Calculated properties

Compound	Symmetry	Functional	E_f [eV per atom]
WNi2Au	P4/mmm	DFT (LDA)	0.0
Ca2AlBiO6	I4/m	DFT-PBEsol	-2.4